First-principles data

Al₄GaP₃Sb₂ [R3m, #160]
functional: PBEsol
volume: 23.7 Å³ per atom